Calculated properties

| Crystal | Symmetry | Case | Functional | Remark | Result |
|---|---|---|---|---|---|
| Ti5Te4 | I4/m | -2% uniaxial strain along [110] | PET-MAD-S 1.6 (machine-learned potential) | - | strain energy E_s 3.049 meV/atom; σ (uniaxial, tension positive) -2.310 GPa |
| Mg3Pt3Zn2 | Immm | +1% biaxial strain in the (001) plane | SevenNet-0 (machine-learned potential) | - | strain energy E_s 1.131 meV/atom; average in-plane stress (tensile positive) 1.131 GPa |
| intermetallic NpAl3 | No. 221 | +4.5% uniaxial strain along [110], other dimensions held | SevenNet-0 (machine-learned potential) | not the ground state | strain energy E_s 12.77 meV/atom; σ (uniaxial, tension positive) 4.507 GPa |
| IGZO | No. 160 | +1.5% biaxial strain in the (10-10) plane | DFT-PBEsol | - | strain energy E_s 3.599 meV/atom; average in-plane stress (tensile positive) 3.494 GPa |
| ordered CdSnAs0.5Sb1.5 | No. 5 | -1.5% biaxial strain in the (100) plane | SG4 | - | strain energy E_s 2.507 meV/atom; average in-plane stress (tensile positive) -0.787 GPa |
| Ti3Co2Au3 | P-62m | +3.38% shear strain between [11-20] and [0001] | EAM (force field) | - | strain energy E_s 2.581 meV/atom; shearing stress 1.505 GPa |
| intermetallic Fe2CoPt2Ni3 | No. 47 | -2.25% uniaxial strain along [100] | MACE-MPA-0 (machine-learned potential) | - | strain energy E_s 3.878 meV/atom; σ (uniaxial, tension positive) -4.112 GPa |
| Ba3Ag2Sb4 (barium silver antimonide) | No. 12 | +3% shear strain between [001] and [010] | hybrid DFT (HSE06) | - | strain energy E_s 1.305 meV/atom; shearing stress 0.407 GPa |
| SrCd2As2 (strontium cadmium arsenide) | No. 164 | +1.6% uniaxial strain along [0001] | PBEsol+D3 | - | strain energy E_s 1.261 meV/atom; σ (uniaxial, tension positive) 1.133 GPa |
| Ge1 O6 Pb1 Se1 | No. 149 | -0.75% uniaxial strain along [0001] | DFT (LDA) | - | strain energy E_s 0.358 meV/atom; σ (uniaxial, tension positive) -0.912 GPa |
| ordered ScIn0.5Ga0.5O3 | No. 146 | +1.5% uniaxial strain along [11-20] | DFT-PBEsol | - | strain energy E_s 1.566 meV/atom; σ (uniaxial, tension positive) 3.096 GPa |
| Al2 As1 In4 P3 Sb2 | No. 146 | -1.5% biaxial strain in the (10-10) plane | DFT-PBEsol | - | strain energy E_s 4.089 meV/atom; average in-plane stress (tensile positive) -1.630 GPa |
| intermetallic SrPdCu4 | No. 187 | +0.75% biaxial strain in the (0001) plane | DFT (r2SCAN) | - | strain energy E_s 0.675 meV/atom; average in-plane stress (tensile positive) 1.038 GPa |
| tetragonal lead monoxide | - | +2% uniaxial strain along [100], other dimensions held | rVV10 | - | strain energy E_s 1.420 meV/atom; σ (uniaxial, tension positive) 1.267 GPa |
| ordered Ga0.25Al0.75P | No. 25 | +0.75% biaxial strain in the (100) plane | DFT-PBEsol | - | strain energy E_s 1.182 meV/atom; average in-plane stress (tensile positive) 1.301 GPa |
| BaSi2 | P4332 | -1.2% biaxial strain in the (001) plane | SG4 | - | strain energy E_s 2.128 meV/atom; average in-plane stress (tensile positive) -1.136 GPa |
| BeZn3Se4 | P-43m | +3% uniaxial strain along [001] | PET-MAD-S 1.6 (machine-learned potential) | - | strain energy E_s 3.922 meV/atom; σ (uniaxial, tension positive) 1.966 GPa |
| ordered In0.5Ga0.5S0.5Se0.5 | - | two-dimensional (2D) nanosheet, +0.75% biaxial strain in its plane | PET-OMAD-S (machine-learned potential) | - | strain energy E_s 0.688 meV/atom; mean in-plane stress (σ_xx + σ_yy)/2 (negative in compression) 0.294 N/m |
| intermetallic Nb2VNi | No. 40 | -1.6% uniaxial strain along [010] | PET-MAD-S 1.6 (machine-learned potential) | - | strain energy E_s 1.771 meV/atom; σ (uniaxial, tension positive) -2.408 GPa |
| Cs4CdSc2Cl12 | R-3m | +2.25% shear strain between [11-20] and [1-100] | DFT-PBEsol | - | strain energy E_s 0.554 meV/atom; shearing stress 0.272 GPa |
| Al3 O14 Sb1 Si2 Sr3 | No. 150 | -1.5% biaxial strain in the (0001) plane | DFT-PBEsol | - | strain energy E_s 3.508 meV/atom; average in-plane stress (tensile positive) -2.749 GPa |
| ordered Cd0.25Hg0.5Zn0.25Te | No. 82 | +0.8% biaxial strain in the (001) plane | DFT-PBEsol | - | strain energy E_s 0.478 meV/atom; average in-plane stress (tensile positive) 0.334 GPa |
| Ag1 Cu1 Hg1 Sn1 Te4 | No. 82 | +3% uniaxial strain along [100], other dimensions held | DFT (r2SCAN) | - | strain energy E_s 4.906 meV/atom; σ (uniaxial, tension positive) 1.683 GPa |
| C3H12AlN | No. 160 | +3.6% biaxial strain in the (11-20) plane, other dimensions held | DFT (LDA) | - | strain energy E_s 1.414 meV/atom; average in-plane stress (tensile positive) 0.645 GPa |